Within r2SCAN meta-GGA, N on Si's site near the interface of pseudomorphic Si0.75Ge0.25 on Si(001) (d = 3.1 Å from interface 1 into Si0.75Ge0.25, NN: 4 Si) (remark: one site in one model; shallow levels aren't counted) is found to have a stable charge with the Fermi level at the VBM of Si0.75Ge0.25 of 0.00 e and a stable charge with the Fermi level at the CBM of Si0.75Ge0.25 of -1 e.